Calculated properties

compound  space group  system  functional  remark  result
orthorhombic LaBiFe2O6 (lanthanum bismuth iron oxide)  Pmn21  -  PBEsol  -  total magnetic moment per atom 0.59 μB per atom
tetragonal Mg-La-Sc compound Mg6LaSc  P4/mmm  -  PET-OMAD-S (machine-learned potential)  -  V/N 24.1 Å^3/atom
Si2H7NS  Cc  +1.5% biaxial strain in the (001) plane  TASK  -  electron effective mass m* 0.89 m_0
monoclinic Sc-In compound Sc5In3  C2/m  -  MACE-MPA-0 (machine-learned potential)  doubtful  ΔEf -0.36 eV per atom